At the DFT-r2SCAN level, a film of Pt2Si on O-terminated diamond (111) shows an interfacial energy γ of -3.79 J/m^2.